Calculated properties

## PdNiGeSi (P21)
DFT-LDA results
remark: doubtful: it includes the strain energy of another functional's geometry
E_form: -0.37 eV per atom

## CsAuIBr2 (Fmmm)
SevenNet-l3i5 (machine-learned potential) results
remark: doubtful
E_form: -0.94 eV per atom

## In2TeSe (R3m)
PBE+D3 results
remark: doubtful: it includes the strain energy of another functional's geometry
E_form: -0.42 eV per atom

## Ti2WMoS8 (Pmm2)
vdW-DF-cx results
remark: doubtful: it includes the strain energy of another functional's geometry
E_form: -1.12 eV per atom